First-principles data

Within r²SCAN, the 119Sn Mössbauer spectrum of Ga2Sn2S5 (Pna21, #33) is found to have a site-averaged isomer shift δIS (CaSnO3 or SnO2 reference) of 3.48 mm/s.
Within r2SCAN+U, PbFe2V2O8F2 (C2/m, #12) is found to have a DOS effective mass md* of the conduction band of 11 m₀, a NC (300 K) of 9.5e+20 cm^-3, an E(next same-spin CB) − E(lowest CB) of 0.00 eV, a hole effective mass mh* of 3.2 m₀, a valence-band density-of-states effective mass of 3.8 m₀ and a valence band effective density of states Nv at 300 K of 1.8e+20 cm^-3.
Within r²SCAN, Mo2ZnC (R3m, #160) is found to have a bulk elastic modulus of 195 GPa.
Within r²SCAN, CaAu2Zn2Ga2 (R-3m) is found to have a width of the energy range where the principal components of Re ε differ in sign of 0.00 eV and an avg. Im ε_inter for λ from 800 to 2500 nm of 41.